First-principles data

[r2SCAN+rVV10] rhombohedral NiBa2P (No. 160), neutral nickel-on-phosphorus antisite, 28-atom supercell, elemental reference states: formation energy = 3.2 eV
[r2SCAN] BaAu2AgGa (I-4m2), neutral Ga vacancy, 25-atom cell, from the pure elements: formation energy = 0.8 eV
[r2SCAN] tetragonal BiLa4Te7 (No. 115), neutral bismuth-on-tellurium antisite (site 4 of 5), 24-atom supercell, elemental reference states: formation energy = 2.1 eV
[LDA] rhombohedral Rh3IrCa2 (No. 166), neutral rhodium monovacancy, 24-atom supercell, elemental reference states (remark: doubtful: it includes the strain energy of another functional's geometry): formation energy = 1.9 eV